formula, space group, theory, result, expt.
TmPt3, Pm-3m, BEEF-vdW, lattice parameter a 4.117 Å, a = 4.042 Å (ordered Cu3Au type)
LiYF4, I41/a, HSE, Debye temperature (Θ_D) 436 K, -
WCl6, R-3, revPBE+D3, lattice parameter a 6.057 Å; lattice constant c 16.693 Å, "a = 6.1, c = 16.71 Å (α)"
body-centered orthorhombic BeH2, -, GGA-PBEsol, bulk modulus B_0 28 GPa, -